Computed values

| compound | symmetry | theory | result |
|---|---|---|---|
| Gd6MnSn2 | P-62m | GGA-PBE | atomic volume 28.8 A^3/atom |
| Mg5CoO6 | C2/m | PBE0 | E_g (PBE0) 5.30 eV |
| LiAgPdI6 | P312 | HSE | calculated VBM–CBM gap 0.68 eV |
| K14Co8O23 | Cm | r²SCAN+U | magnetization M 0.00 Bohr magnetons per atom |